## Bi4Pt4Zr2Hf [No. 39]
PBEsol results
enthalpy of formation: -0.65 eV per atom

## Mg2YIn3 [Cmmm]
SG4 results
enthalpy of formation: -0.34 eV per atom

## PdCuBiSeS [Cmc21]
r²SCAN results
enthalpy of formation: -0.32 eV per atom

## Pb3Si2C3 [Fmm2]
r²SCAN results
enthalpy of formation: 0.72 eV per atom